Calculated properties

| Compound | Space group | Case | Theory | Result | lab value |
|---|---|---|---|---|---|
| NiTiF₆ | No. 163 | - | r2SCAN+U | maximum on-site magnetic moment 1.76 μ_B; spontaneous magnetization 0.00 T; energetic preference for ferromagnetism over the lowest-lying alternative ordering -1 meV per magnetic atom | - |
| Fe₂Ga₂GeN₅ | No. 1 | - | DFT (r2SCAN) | density ρ 5.74 g/cm³; E_coh per atom 4.58 eV/atom | - |
| cubic spinel CaFe₂O₄ | - | compare: mixture | RPBE against the same mixture | RPBE reaction energy for formation from the competing phases 108 meV atom⁻¹ | - |
| SbAsTe2Se | R3m | - | hybrid DFT (HSE06) | calculated lowest direct bandgap 0.74 eV | - |
| TlI | No. 225 | - | hybrid DFT (HSE06) | calculated band gap 2.59 eV | TlI (Cmcm): band gap = 2.8 eV |
| TiPt | No. 141 | - | DFT-PBE | formation energy per atom -0.88 eV/atom | - |
| TlMo₃S₃ | No. 176 | - | r2SCAN+rVV10 | formation energy per atom -0.67 eV/atom | - |
| MnVF₄ | No. 3 | - | r2SCAN+U | density ρ 4.01 g/cm³ | - |
| EuHfSbO₆ | No. 149 | - | DFT (r2SCAN) | formation energy per atom -2.74 eV/atom | - |
| tetragonal double perovskite Sr₂ZnWO₆ | - | - | DFT (r2SCAN) | density ρ 6.92 g/cm³; energy relative to the most stable decomposition products -12 meV atom⁻¹; E_coh per atom 5.70 eV/atom | - |
| PbCuF8 | P-1 | - | DFT-PBE | maximum on-site magnetic moment 0.50 μ_B; spontaneous magnetization 0.00 T; energetic preference for ferromagnetism over the lowest-lying alternative ordering -4 meV per magnetic atom | - |
| Lu2Po2S | R-3m | - | HSE06+D3 | density ρ 9.46 g/cm³; energy relative to the most stable decomposition products 123 meV atom⁻¹ | - |
| TlBa₂PaO₆ | No. 148 | - | DFT (r2SCAN) | density ρ 8.04 g/cm³; energy relative to the most stable decomposition products -37 meV atom⁻¹; E_coh per atom 5.82 eV/atom | - |
| RbNa(N3)2 | I4/mcm | - | DFT (r2SCAN) | formation energy per atom -0.12 eV/atom | - |
| Li₆Nd₃C | No. 139 | - | r2SCAN+rVV10 | atomic volume 24.0 Å³ per atom | - |
| Fe₂MoO₆ | No. 139 | - | DFT-PBE | density ρ 1.89 g/cm³; energy relative to the most stable decomposition products -5 meV atom⁻¹; E_coh per atom 5.45 eV/atom | - |
| K₂CuNiCl₆ | No. 14 | - | HSE06+D3 | maximum on-site magnetic moment 1.66 μ_B; spontaneous magnetization 0.00 T | - |
| LiCu₄FeO₈ | No. 12 | - | DFT (r2SCAN) | net spin moment 0.36 μ_B/atom | - |
| SmScP₂ | No. 166 | - | DFT (r2SCAN) | formation energy per atom -1.73 eV/atom | - |
| K3Au3Bi2 | I-43m | - | hybrid DFT (HSE06) | calculated lowest direct bandgap 0.60 eV | - |
| Rb₂AgMnF₆ | No. 139 | - | r2SCAN+U | calculated lowest direct bandgap 0.92 eV | - |
| InSnBr₃ | No. 63 | - | r2SCAN+rVV10 | atomic volume 32.7 Å³ per atom | - |
| Cu3Ni2S12 | P2/m | - | r2SCAN+rVV10 | atomic volume 16.5 Å³ per atom | - |
| NiO | R3m | - | r2SCAN+U | density ρ 6.75 g/cm³; energy relative to the most stable decomposition products 33 meV atom⁻¹ | NiO (bunsenite, Fm-3m): density = 6.898 g/cm³ (mineral, specific gravity) |